formula  space group  method  net spin moment [μB per atom]
Ta2CrRu  Fm-3m  r2SCAN meta-GGA  0.00